CaMgZn2Sn2Se8 (space group C2) was studied in rSCAN (remark: doubtful: it includes the strain energy of another functional's geometry), where its energy of mixing from MgZnSnSe4 and CaZnSnSe4 in the Aem2 structure equals 19.09 meV/atom.